DFT results

At the HISS level, hydrogen interstitial defect in a-Ga-Zn-O, Ga/Zn = 1/2 (156-atom cell, configuration 5) (remark: a learned potential made the glass; the activation energy is too high, to judge by measurements) shows a long-range migration barrier from the deepest site (charge +1) of 1.51 eV.
At the LC-ωPBE-D3(BJ)/SMD//B3LYP-D4 level, the process H2O + GeH(OH)(SiH3)2 → GeH(OH)2(SiH3) + SiH4 in the aqueous phase (un-ionized molecules at 1 M in pure water, without explicit solvation) (remark: checked against only a few measurements) shows a Gibbs energy of reaction at 25 °C of -24.0 kJ/mol.
At the r2SCAN+rVV10 level, carbon substituting for nitrogen at the 180-degree domain wall on (21-30) in wurtzite AlN (IDB* domain wall, kink-to-kink distance 2½ cells, step carried by the kinks already present, charge state q = -1, planar defect density of 1 per 123 Å² of wall) (remark: not checked against measurements; uncorrected for its images' field, which can attract the wall) shows a binding energy to the wall (positive if they attract) of 0.016 eV and a size of its energy difference between the two domains of 0.000 eV.
At the r2SCAN+rVV10 level, the reaction SiH4 → SiH3* + H* (dissociative adsorption) on clean copper (111) surface (cell cross-section 0.88 nm² parallel to the surface) (remark: this method missed its lab check on barriers) shows an activation barrier (from the adsorbed state) of 0.01 eV, a transition-state energy (relative to the separated reactants) of -0.59 eV, a reverse barrier of 0.52 eV and an overall barrier (largest rise from any state to a later one) of 0.01 eV.
According to rev-vdW-DF2//r2SCAN+rVV10, the etch step (*Si)3SiBr + Br(g) → (*Si)2SiBr2 + *Si• (Br• breaking the Si-Si back bond) on Si(111), with one Br on each top Si atom (1.15 nm² cell) (remark: r2SCAN+rVV10 missed its lab check on barriers; a higher saddle may lie on the way; a lower path may exist; its electronic state is in doubt; semilocal DFT tends to lower or remove radicals' barriers; the saddle covers only part of the step; without the halogen atom's spin-orbit coupling) has a transition-state energy (relative to the separated reactants) of 1.67 eV.
According to RPBE//rev-vdW-DF2, CH3CHOH adsorbed on Ir(111) already carrying 11.6 F adatoms per square nanometre (1.03 nm² of surface per periodic cell) (remark: the same calculation in rev-vdW-DF2 missed its lab check on clean surfaces) has a formation energy (against CH4(g), H2O(g) and H2(g)) of 1.58 eV and a change in adsorption energy from the clean surface (positive if weaker) of -0.76 eV.
According to LAK with a full core hole on r2SCAN geometries, an O atom (neighbours In at 2.16 Å (which has 5 O), In at 2.20 Å (5 O), In at 2.22 Å (5 O), In at 2.28 Å (6 O); 2.6 Å from the defect) at an O vacancy (charge +2; the missing O was bonded to 3 In; nearest metals In at 2.2 Å, In at 2.6 Å, In at 2.7 Å, In at 3.4 Å and In at 3.7 Å) in amorphous In2O3 (spectrum broadened by 1 eV, photon energies calibrated using the experimental ZnO peak) (remark: such values missed their lab check; a learned potential made the glass; includes a lasting rearrangement of the glass) has an onset of the O K-edge absorption (where the cross-section reaches 0.25 Mb) of 531.06 eV, a centroid of the O K-edge absorption (over 528 to 548 eV) of 538.32 eV, a peak energy of the O K-edge absorption (1st of 3 peaks) of 533.4 eV, a peak energy of the O K-edge absorption (2nd of 3 peaks) of 537.4 eV and a peak energy of the O K-edge absorption (3rd of 3 peaks) of 541.3 eV.
According to rev-vdW-DF2//PBE0-D3(BJ), the gas-phase reaction Al(CH3CH(CH3)O)(N(CH3)2)2 → Al(CH3CH(CH3)O)(N(CH3)2) + N(CH3)2 (remark: not checked against measurements) has a reaction enthalpy at 298 K of 351.8 kJ/mol.
According to ωB97M-V//ωB97X-D3(BJ), the gas-phase dissociation MoCp2(NH2)2⁻ → MoCp2(NH2) + NH2⁻ (remark: not checked against measurements; a ground state's spin is unsure) has a dissociation energy at 0 K of 1.83 eV.
At the PBE0-D3(BJ)//ωB97X-D3(BJ) level, the unimolecular decomposition of InOI(g) to InO(g) and I(g) (remark: not checked against measurements) shows a bond dissociation energy at 0 K of 2.16 eV.
According to TASK, an O vacancy near the interface of amorphous Al2O3 on amorphous SiO2 (2.1 Å into the amorphous Al2O3 from interface 2, at a site bonded to 3 Al) (remark: one site in one model; the same calculation in HSE06 missed its lab check) has an effective correlation energy U (charge -1) of 0.08 eV.
At the B2GP-PLYP-D3(BJ)//ωB97X-D3(BJ) level, the unimolecular decomposition of SiH2Cl2(g) to SiH2Cl(g) and Cl(g) (remark: not checked against measurements) shows a bond dissociation energy at 0 K of 4.65 eV.
At the r2SCAN+rVV10 level, magnesium- and zirconium-codoped wurtzite AlN, with 25% and 25% of cation sites occupied, respectively (zero pressure, one Al24Mg12Zr12N48 SQS) shows a mean Born effective charge of Al (perpendicular to c) of 2.66 e, a mean Born effective charge of Al (along c) of 2.79 e, a mean Born effective charge of Mg (perpendicular to c) of 1.89 e, a mean Born effective charge of Mg (along c) of 2.04 e, a mean Born effective charge of Zr (perpendicular to c) of 3.83 e and a mean Born effective charge of Zr (along c) of 4.30 e.
According to CCSD(T)//ωB97X-D3(BJ), the gas-phase dissociative ionization e⁻ + AuCl(CNMe) → Au(CNMe) + Cl⁺ + 2 e⁻ (CNMe: methyl isocyanide) (remark: not checked against measurements) has a thermochemical threshold energy at 0 K of 17.63 eV.
According to PBEsol ΔSCF on r2SCAN+rVV10 geometries, a C atom (in C3H9Si; bonded to 3 H and Si; one of 3 alike) of the adsorbed product of the step N-H* + SiMe3(NMe2) → N-SiMe3* + HNMe2 on β-Si3N4(10-10) surface with 4.5 NH2 and 4.5 NH groups per nm² (surface coverage 0.76 nm⁻²) (remark: its lab check passed, but had no case like this; the product may have lower forms) has a core-level C 1s binding energy (from the vacuum level of the adsorbate-free surface, calibrated to one measured line) of 288.65 eV.
At the ωB97M-V/SMD//B3LYP-D4 with 12 explicit outer waters and a learned potential's vibrations level, the aqueous conversion of [MoO3(C9H6NO)(H2O)]⁻ (octahedral, singlet, ligand bound by 1 phenolic O and 1 ring N) to [MoO3(C9H6NO)]⁻ (trigonal bipyramidal, singlet, ligand bound by 1 phenolic O and 1 ring N) (balanced by liquid water; ligand, in any protonation state: 8-hydroxyquinolinate) (remark: not checked against measurements; unsure by about 10 kJ/mol) shows a standard Gibbs energy change at 25 °C of 14.0 kJ/mol.